Formula, Space group, System, Method, Remark, Substitution energy [eV]
PdIn, Pm-3m, "Ga substituting for Pd, 1 in 16", MS0, doubtful: it includes the strain energy of another functional's geometry, 1.81
IrPtSi4, "Fddd, No. 70", "Sb-on-Si substitution, 1 in 16", SevenNet-l3i5 (machine-learned potential), -, 0.91
Pt7Pd, "Fm-3m, No. 225", "Ag-on-Pt substitution (next to 12 Pt), 1 in 28", r2SCAN, -, 0.29
YZr11, "P6/mmm, No. 191", "Hf-on-Y substitution, 1 in 4", PBEsol, -, 0.00
RbICl6, "C2/m, No. 12", "F-on-Cl substitution (site 1 of 2), 1 in 24", HSE06, doubtful: it includes the strain energy of another functional's geometry, -1.64
fluorite-type PtIn2, -, "Pb-on-Pt substitution, 1 in 8", OFR2, doubtful: it includes the strain energy of another functional's geometry, 2.07
BaAu2Ga2, "P4/nmm, No. 129", "Al-on-Ga substitution (4-fold site), 1 in 16", MACE-MPA-0 (machine-learned potential), -, -0.05
MgAu8Al2, P-1, "Si substituting for Al, 1 in 6", PBEsol, doubtful, 1.40
RbKAu2S2, "Amm2, No. 38", "As-on-S substitution (6-fold site), 1 in 8", r2SCAN, -, 1.62
Mn2CoAl, "F-43m, No. 216", "Cd-on-Al substitution, 1 in 8", PBEsol, doubtful, 2.82
KCd2F5, "Immm, No. 71", "Br-on-F substitution (3-fold site), 1 in 20", HSE06, -, 2.80
Ga7P4As3, "Cm, No. 8", "Mg-on-Ga substitution (site 7 of 7), 1 in 14", PBEsol, -, 0.61
YbPdTl, "P31m, No. 157", "Hf-on-Yb substitution, 1 in 9", r2SCAN, doubtful, 1.19
A15 V3Au, -, "Na-on-Au substitution, 1 in 8", r²SCAN+SOC, -, 4.68
Sr2Au3Zn4Al, C222, "Hg substituting for Au (5-fold site), 1 in 9", LDA, doubtful: it includes the strain energy of another functional's geometry, 0.53
CdZn5Te6, "P-4m2, No. 115", "Ga-on-Zn substitution (site 3 of 3), 1 in 10", PET-OMAD-S (machine-learned potential), -, 0.71
SrRuIrSi2, "I-4m2, No. 119", "Pt-on-Ru substitution, 1 in 5", r²SCAN+SOC, -, -0.49
Ga7P2As5, "I-4m2, No. 119", "Te-on-As substitution (site 3 of 3), 1 in 10", r²SCAN+D3(BJ)-ATM, doubtful, 1.49
bismuth monobromide, "P-1, No. 2", "Sn-on-Bi substitution (site 3 of 4), 1 in 16", rVV10, doubtful, 0.73
MoRu3Al2, "P4/mmm, No. 123", "Ni-on-Al substitution, 1 in 8", r2SCAN, doubtful, 2.43
La2Pd4As3P, "P-4m2, No. 115", "Au-on-Pd substitution (site 1 of 3), 1 in 16", BEEF-vdW, doubtful: it includes the strain energy of another functional's geometry, 0.80
La4Sn3, "I-43d, No. 220", "Sb-on-Sn substitution, 1 in 12", PBEsol+D3(BJ), doubtful: it includes the strain energy of another functional's geometry, -0.89
Pt3AgCu8, "Pmmm, No. 47", "Fe-on-Pt substitution (next to 12 Cu), 1 in 12", PBEsol, -, 1.36
LaTi3O7, "P21/m, No. 11", "S-on-O substitution (site 5 of 7), 1 in 28", MACE-MPA-0 (machine-learned potential), -, 4.15
L12 Pd3Sn, Pm-3m, "Fe substituting for Pd, 1 in 24", vdW-DF2, doubtful, 1.10
Mg2PdGa3, "P63/mmc, No. 194", "Cd-on-Ga substitution, 1 in 18", optPBE-vdW, doubtful: it includes the strain energy of another functional's geometry, 0.39
Ca4MgAu, F-43m, "Ag substituting for Mg, 1 in 4", HSE06, -, -0.17
copper indium sulfide, "R3m, No. 160", "P-on-S substitution (next to 1 Cu and 3 In), 1 in 14", MACE-MPA-0 (machine-learned potential), -, 0.31
CaAlB3O7, "Cmme, No. 67", "Cd-on-Al substitution, 1 in 4", optB88-vdW, doubtful: it includes the strain energy of another functional's geometry, 7.80
fluorite-type PtSn2, "Fm-3m, No. 225", "Lu-on-Pt substitution, 1 in 8", HSE06, -, 2.32
AlB2-type HfB2, P6/mmm, "Cu substituting for Hf, 1 in 8", r2SCAN, -, 5.12
stannite copper zinc germanium selenide, "I-42m, No. 121", "Ti-on-Ge substitution, 1 in 4", r2SCAN, -, -2.26